compound & case & theory & remark & result \\
\hline
Ga on Si's site near the interface of Si3N4 on the polar faces of GaN & 0.8 Å into the amorphous Si3N4 from interface 2, the N face, (000-1), of GaN against Si3N4, at a site bonded to 4 N & HISS & one site in one model; the same calculation in HSE06 missed its lab check & (0/-1) charge transition level above the VBM of GaN 1.20 eV \\
missing N atom near the interface of a SiO2 film on GaN(1-100) & 6.2 Å deep in GaN, measured from interface 1, 4-fold coordinated by Ga & TASK & one site in one model; the same calculation in HSE06 missed its lab check & (+1/0) charge transition level above the VBM of GaN 2.52 eV; (0/-1) charge transition level above the VBM of GaN 2.64 eV \\
interstitial H near the Al2SiO5/GaN(0001) interface & 2.8 Å inside the amorphous Al2SiO5 from interface 2, where it meets the N face (000-1) of GaN, charge +1 geometry bonded to 1 O, charge -1 geometry bonded to 1 Al & HISS & one site in one model; its depth differs with its charge; the same calculation in HSE06 missed its lab check & (+1/-1) charge transition level above the VBM of GaN 3.98 eV \\